First-principles data

formula & space group & system & functional & remark & result \\
\hline
ZnFeOCl$_3$ & P2$_1$ & - & r²SCAN+U+rVV10 & - & shear modulus 8 GPa; modulus of elasticity 20 GPa \\
Ta$_6$AuC$_5$ & P6$_3$/mmc & - & r2SCAN & - & formation energy per atom -0.63 eV/atom \\
BaSrPrSbO6 & F-43m & - & r2SCAN & 4f moments left out & net magnetic moment μ 0.00 Bohr magnetons per atom \\
Cu5Sc2AlF24 & P2/m & - & r²SCAN+U & - & largest site-resolved magnetic moment 1.24 Bohr magnetons; magnetic polarization J 0.00 T; min(E$_{non}$-FM) − E$_{FM}$ -58 meV per magnetic atom \\
Mo$_3$Fe$_2$ & P4/mbm & without spin polarization & r2SCAN & - & mass per unit volume 9.83 g/cm³; cohesion energy 4.79 eV/atom; density of states at the Fermi level 0.748 per eV per atom \\
GeTc$_2$O$_6$ & P4$_2$/mnm & - & HSE06 & - & net magnetic moment μ 0.00 Bohr magnetons per atom \\
Ba$_2$As & P2$_1$/c & - & r²SCAN+rVV10 & - & net magnetic moment μ 0.00 Bohr magnetons per atom \\
Nb33B6N14 & P321 & (10-10) surface & PBEsol & - & specific surface energy 3.02 J/m² \\